Calculated properties

At the RPBE//rev-vdW-DF2 level, the reaction MoCp(CO)(NO)* → Mo(CO)(NO)* + (Cp)* on Mo(321) (remark: the barrier may be too low, as DFT didn't follow the whole path; the saddle is mainly another motion than the bond's breaking) shows a reaction barrier measured from the adsorbed reactant of 0.27 eV.
According to r²SCAN, an O atom (bonded to 1 In and 3 Zn; 3.37 Å from the defect) at an O vacancy (charge 0; the missing O was bonded to 1 Ga and 3 Zn; nearest metals Ga at 1.6 Å, Zn at 1.6 Å, Zn at 1.9 Å, Zn at 2.5 Å and Zn at 3.3 Å) in amorphous InGaZnO_x (In/Ga/Zn molar ratio 1/3/6) (remark: not checked against measurements; a learned potential made the glass; with the core hole its sign may differ) has an O 1s BE shift (initial state only) vs. mean O BE of the defect-free film of -0.35 eV and an O 1s binding energy shift in the initial-state approximation, relative to the same atom without the defect of -0.04 eV.
At the r2SCAN+rVV10 level, a 5-atom Co cluster on monolayer 1T-PtSe2 (lowest form found, unreacted with the surface) (remark: this method missed its lab check; rests on an intact structure that is metastable against reacting with the surface; the flat form isn't level; the reference is hcp Co, though this method puts fcc lower) shows a formation energy per metal atom (reference: bulk metal) of 1.99 eV.
According to HSE06, a copper substitutional on indium (Cu_In) in bixbyite diindium trioxide [Ia3̄] (charge -1, spin 1/2, on the In site with 6 O at a mean 2.19 Å, about C2 symmetry, nucleus: In with 6 O at 2.11 to 2.22 Å, 3.4 Å from the atom with the most spin, mean of 2 alike) (remark: the isotropic part lacks core polarization) has a ¹¹⁵In hyperfine A-tensor eigenvalue with the smallest absolute value of -9.68 MHz, an A(¹¹⁵In) principal value (second largest in magnitude) of -10.6 MHz and a ¹¹⁵In hyperfine A-tensor eigenvalue with the largest absolute value of -10.7 MHz.
At the r2SCAN+rVV10 level, Br-covered Cu(111) at a coverage of 9.1 Br atoms/nm², starting from the clean surface (0.66 nm² cell) (remark: a rebuilt layer, which a real surface needn't reach; from a provisional projection) shows a mean ICOHP per Br–Cu bond, added Br with 4 Cu neighbours of -1.07 eV and a ⟨ICOBI⟩(Br–Cu), added Br, CN_Cu = 4 of 0.16.
At the harmonic transition-state theory on optB88-vdW//rev-vdW-DF2 level, the decomposition of surface-bound SiCl₂CH₃ to surface-bound SiClCH₃ and chlorine adatom on Ru(0001) (remark: the same calculation in rev-vdW-DF2 missed its lab check on barriers) shows a log10 k_fwd (s⁻¹) at 200 °C of 11.1, a log10 k_fwd (s⁻¹) at 300 °C of 11.3, a log10 k_fwd (s⁻¹) at 400 °C of 11.5 and a log10 kb (s⁻¹ per site, unit coverages) at 300 °C of 4.9.
At the r²SCAN level, polar orthorhombic (Pca2_1) Hf₀.₅Zr₀.₅O₂, V on 12.5% of cation sites, compensating cation vacancies on 3.12% of cation sites (stress-free, one quasi-random Zr14Hf13V4O64 cell, single domain, axis 1 the long one and 3 along the polarization as counted from fluorite) (remark: not checked against measurements; the polar phase is strongly distorted) shows a piezoelectric stress constant e33 of -2.25 C m⁻², a piezoelectric stress constant e31 of -3.16 C m⁻², a piezoelectric stress constant e32 of -1.69 C m⁻², a piezoelectric stress constant e15 of -0.37 C m⁻² and a piezoelectric stress constant e24 of 0.32 C m⁻².
According to r2SCAN+rVV10, antipolar orthorhombic (Pbca) Hf0.5Zr0.5O2 with La on 6.25% of the cation sites and compensating vacancies on 1.56% of the O sites (clamped to the polar phase's (111) plane at -2% biaxial strain, in its own lowest orientation, one quasi-random Hf15Zr15La2O63 cell) (remark: not checked against measurements) has a minimum pseudocubic lattice parameter of 5.003 Å, a bpc (apc ≤ bpc ≤ cpc) of 5.067 Å and a long-axis lattice parameter of the pseudocubic cell of 5.234 Å.
At the RPBE//r2SCAN+rVV10 level, the reaction O-H* + O-GaMe2* → (O)2GaMe* + CH4 (later ligand exchange; following O-H* + GaMe3 → O-GaMe2* + CH4; the grafted Ga is bonded to one O and one OH of the surface) on hydroxylated rutile SnO2(110), with 4.7 terminal OH and 4.7 bridging OH per nm² (1.29 nm² cell) (remark: not checked against measurements; sensitive to the slab's thickness) shows a reaction energy to separated products at the most favorable site found of -0.24 eV.
According to r²SCAN, an additional H atom in a-WSi₂ (in one cell, at the highest saddle of the easiest endless path, with nearby atoms Si 1.74, W 1.81, W 2.24 Å away, without zero-point energy) (remark: not checked against measurements; for H in metallic glasses such barriers are mostly above the measured ones; a learned potential made the glass) has an Ea for permeation from H₂(g) per atom of 1.14 eV and an activation energy for diffusion Qd of 1.11 eV.
At the r²SCAN level, a V_O–NH complex near the a-SiO₂/a-InGaZnO₄ interface (model 2) (2.3 Å into the amorphous InGaZnO4 from interface 1) (remark: one site in one model; a metastable level in HSE06; the glass itself may hold the carrier; the passivant doesn't stay bonded at the defect; includes a wider rearrangement of the stack; the same calculation in HSE06 missed its lab check) shows an E(+2/+1) − EV, with EV of amorphous InGaZnO₄ of 1.10 eV and an E(+1/0) − EV, with EV of amorphous InGaZnO₄ of 0.19 eV.
At the r2SCAN+rVV10//rev-vdW-DF2 level, N₂H₄ adsorbed on a (111) rhodium surface already carrying 1.9 acetylacetonate groups per square nanometer (1.57 nm² cell, acac: acetylacetonate) (remark: the same calculation in rev-vdW-DF2 missed its lab check on clean surfaces; the slab's lower magnetic state isn't used) shows an E_ads (negative if bound) of -2.32 eV.